{"formula": "GaMe3 adsorbed on Ge(100)-(2×1), with one SH and one H on each dimer, and every SH on the same side of the row", "case": "coverage 0.78 per nm², reacted: split into GaC2H7S (with SH from the surface, unbound) and CH3 (on Ge), 1 Ga-C bond opened", "xc": "rev-vdW-DF2//r2SCAN+rVV10", "remark": "not checked against measurements; other products may be lower", "reactive adsorption energy from the gas (negative if exothermic) [eV]": -0.88}